Computed values

## adlayer of Cp on Si/Ti-terminated C54-TiSi2(131) (axes a < b < c), A = 1.84 nm²
rev-vdW-DF2 results
remark: not checked against measurements; a forced packing, past saturation
adlayer formation energy per adsorbate at 5.4/nm², with gaseous CH4 and H2 as reference states: 5.70 eV

## the reaction HCHO* → CH2* + O* on Ru(0001) precovered with 1.9 chd per nm², 1.59 nm² cell, chd: 1,3-cyclohexadiene
optB88-vdW//rev-vdW-DF2 results
remark: the same calculation in rev-vdW-DF2 missed its lab check on clean surfaces' barriers
intrinsic activation energy of the surface step, from the adsorbed reactant: 0.94 eV
E_TS − E(separately adsorbed products): 1.90 eV

## an extra Ge atom in amorphous SiBCN with 8% H, mean over cells' lowest sites
HSE06 on r2SCAN geometries results
remark: not checked against measurements; the glass is a bond-switching model; the guest binds to a flaw of the glass in some cells; charge or spin leaves the guest in some cells; this method may prefer other sites; a charge between them is left out, as it didn't stay on the guest; inside a band
(+4/+2) level relative to the valence band maximum: -0.29 eV

## diamond(100)(2×1) with a single H on every dimer atom, etch step (*C)2(*CH)CH + H2O(g) → (*C)2CH(OH) + *CH2 (H2O breaking the C-C dimer bond), in-plane cell area of 1.01 nm²
r2SCAN+rVV10 results
interatomic distance between the newly bonded C and O atoms in the product: 1.45 Å
interatomic distance between the newly bonded C and H atoms in the product: 1.07 Å

## Si dangling bond (backed by two Si and one O) with added CH3 near the interface of HfO2/SiO2 on Si(001), bottom interface Si(001)/SiO2, no. 4, 0.5 Å on the Si side
r2SCAN meta-GGA results
remark: one site in one model; the site was built around H, so may be tight; a lower structure may be missing; its depth differs with its charge; not checked against measurements
CH3 binding energy (positive = bound) vs. the free radical, charge state 0 before and after: 3.41 eV
E_b(CH3) relative to the isolated CH3 radical, E_b > 0 if bound, E_F = E_V of Si: 3.41 eV
binding energy relative to an isolated CH3 radical (positive if bound), E_F at the middle of the Si gap: 3.41 eV
passivation energy relative to a free CH3 radical (positive for binding), E_F at the conduction-band edge of Si: 3.41 eV

## reaction MoH2(EtCp)2* + O* → MoH2(cyclo[C(CHCH3)CHCHCHCH])(EtCp)* + OH* on Mo(110) precovered with 9.1 O per nm², A = 1.75 nm²
optB88-vdW//rev-vdW-DF2 results
remark: the same calculation in rev-vdW-DF2 missed its lab check on clean surfaces' barriers; an adsorbate's ring lies on the surface, and has nearly left its metal; a lower minimum lies just before the saddle
transition-state energy relative to the separately adsorbed reactants: 1.28 eV

## Sb at the coincidence interface of Cu(111) with Ti-terminated TiN(111), one solute atom per 0.66 nm², matched at 4:3 surface cells, rotated by 30°, TiN strained by -2.4% and -2.4%
r2SCAN meta-GGA results
remark: not checked against measurements; an idealized interface, with no sites tried inside the TiN; the conductor would break within itself first
surface segregation energy E_seg^surf relative to substitution in bulk Cu, solute on the Cu fracture surface (negative if bound): -1.94 eV

## clean Si(001)-2×1, band of the antisymmetric Si-Cl stretch of Cl bonded to Si (2 modes per cell) at the reacting site after the step SiHCl3(g) → SiCl3* + H* (at the two atoms of one dimer (bare Ge and bare Ge)), 2.4 nm² cell
DFT (PBEsol) results
remark: not checked against measurements; the product may have lower forms
infrared intensity I_⊥ (per cell, field perpendicular to the surface plane): 26 km/mol